First-principles data

orthorhombic LiCaAl (Imma, no. 74) by isotropic Eliashberg theory in PBEsol => isotropic Migdal–Eliashberg critical temperature 0.0 K